Calculated properties

Formula  Space group  Functional  Cell volume per atom [Å^3/atom]
GaScN2  R-3m  PET-OMAD-S (machine-learned potential)  10